Calculated properties

At the PBEsol level, Ga3AlMgCdO8 (R3m, no. 160) shows an energy of mixing from CdMgGa4O8 and CdMgAl4O8 in the F-43m structure of 3.664 meV/atom.